{"compound": "gaseous Mo(CH3CH(CH3)O)Cl3", "method": "ωB97M-V//ωB97X-D3(BJ)", "remark": "the singlet is spin-contaminated, so the true gap may be twice this", "energy of the singlet relative to the triplet [kJ/mol]": 33.9}
{"compound": "gaseous NiCl2(cod)", "system": "cod: 1,5-cyclooctadiene", "method": "ωB97M-V//PBE0-D3(BJ)", "remark": "a ground state's spin is unsure", "energy of the singlet relative to the triplet [kJ/mol]": 58.1}
{"compound": "gaseous Mo(SiH3O)(OH)Br2", "method": "r²SCAN-D4//ωB97X-D3(BJ)", "remark": "the singlet is spin-contaminated, so the true gap may be twice this", "energy of the singlet relative to the triplet [kJ/mol]": 40.8}
{"compound": "gaseous RhH(NH2)Cl3", "method": "PW6B95-D3(BJ)//ωB97X-D3(BJ)", "remark": "the singlet is spin-contaminated, so the true gap may be twice this; a species has a lower, rearranged form", "energy of the singlet relative to the triplet [kJ/mol]": 8.3}
{"compound": "gaseous IrCp", "method": "PW6B95-D3(BJ)//ωB97X-D3(BJ)", "remark": "the singlet is spin-contaminated, so the true gap may be twice this; strong spin-orbit coupling is left out", "energy of the singlet relative to the triplet [kJ/mol]": 26.3}
{"compound": "gaseous Mo(NH2NH)Cl3", "method": "PBE0-D3(BJ)//ωB97X-D3(BJ)", "remark": "the singlet is spin-contaminated, so the true gap may be twice this", "energy of the singlet relative to the triplet [kJ/mol]": 33.6}
{"compound": "gaseous Ru(OH)2F4", "method": "r²SCAN-D4//ωB97X-D3(BJ)", "remark": "the singlet is spin-contaminated, so the true gap may be twice this; spin-contaminated", "energy of the singlet relative to the triplet [kJ/mol]": 12.9}
{"compound": "gaseous Mo(SiH3O)(OH)I2", "method": "PW6B95-D3(BJ)//ωB97X-D3(BJ)", "remark": "the singlet is spin-contaminated, so the true gap may be twice this", "energy of the singlet relative to the triplet [kJ/mol]": 29.5}
{"compound": "gaseous RhHCl2", "method": "ωB97M-V//PBE0-D3(BJ)", "remark": "a ground state's spin is unsure", "energy of the singlet relative to the triplet [kJ/mol]": 7.0}
{"compound": "gaseous Ni(EtCp)2", "method": "PBE0-D3(BJ)//ωB97X-D3(BJ)", "remark": "the singlet is spin-contaminated, so the true gap may be twice this", "energy of the singlet relative to the triplet [kJ/mol]": 39.2}
{"compound": "gaseous Ni(NH2NH)Cl", "method": "ωB97M-V//ωB97X-D3(BJ)", "remark": "a ground state's spin is unsure", "energy of the singlet relative to the triplet [kJ/mol]": 6.3}
{"compound": "gaseous CoH(CO)2", "method": "ωB97M-V//ωB97X-D3(BJ)", "remark": "the singlet is spin-contaminated, so the true gap may be twice this", "energy of the singlet relative to the triplet [kJ/mol]": 41.4}
{"compound": "gaseous Mo(SiCl3)Cl3", "method": "r²SCAN-D4//ωB97X-D3(BJ)", "remark": "the singlet is spin-contaminated, so the true gap may be twice this", "energy of the singlet relative to the triplet [kJ/mol]": 36.9}
{"compound": "gaseous RhCp", "method": "ωB97M-V//ωB97X-D3(BJ)", "remark": "the singlet is spin-contaminated, so the true gap may be twice this", "energy of the singlet relative to the triplet [kJ/mol]": 27.8}
{"compound": "gaseous Mo(SiHCl2)Cl3", "method": "r²SCAN-D4//ωB97X-D3(BJ)", "remark": "the singlet is spin-contaminated, so the true gap may be twice this", "energy of the singlet relative to the triplet [kJ/mol]": 37.2}
{"compound": "gaseous Ni(N(CH3)2)Cp", "method": "ωB97M-V//ωB97X-D3(BJ)", "remark": "the singlet is spin-contaminated, so the true gap may be twice this", "energy of the singlet relative to the triplet [kJ/mol]": 39.5}
{"compound": "gaseous Ni(HCOO)Cl", "method": "PBE0-D3(BJ)//ωB97X-D3(BJ)", "remark": "the singlet is spin-contaminated, so the true gap may be twice this", "energy of the singlet relative to the triplet [kJ/mol]": 42.9}
{"compound": "gaseous Rh(HCOO)Cl2", "method": "PW6B95-D3(BJ)//ωB97X-D3(BJ)", "energy of the singlet relative to the triplet [kJ/mol]": 19.9}
{"compound": "gaseous Mo(SiH3)Br3", "method": "PW6B95-D3(BJ)//ωB97X-D3(BJ)", "remark": "the singlet is spin-contaminated, so the true gap may be twice this", "energy of the singlet relative to the triplet [kJ/mol]": 32.8}
{"compound": "gaseous Co(OSi(OH)3)(CO)2", "method": "r²SCAN-D4//ωB97X-D3(BJ)", "energy of the singlet relative to the triplet [kJ/mol]": 7.1}
{"compound": "gaseous Mo(CH3O)(OH)F2", "method": "r²SCAN-D4//ωB97X-D3(BJ)", "energy of the singlet relative to the triplet [kJ/mol]": 34.6}
{"compound": "gaseous Mo(SiH3O)2I2", "method": "PBE0-D3(BJ)//ωB97X-D3(BJ)", "remark": "the singlet is spin-contaminated, so the true gap may be twice this", "energy of the singlet relative to the triplet [kJ/mol]": 30.8}
{"compound": "gaseous WH2(SiH3)Cp", "method": "PW6B95-D3(BJ)//ωB97X-D3(BJ)", "remark": "a ground state's spin is unsure; strong spin-orbit coupling is left out", "energy of the singlet relative to the triplet [kJ/mol]": -5.3}
{"compound": "gaseous RhO(acac)", "system": "acac: acetylacetonate", "method": "PW6B95-D3(BJ)//ωB97X-D3(BJ)", "remark": "the singlet is spin-contaminated, so the true gap may be twice this", "energy of the singlet relative to the triplet [kJ/mol]": 24.8}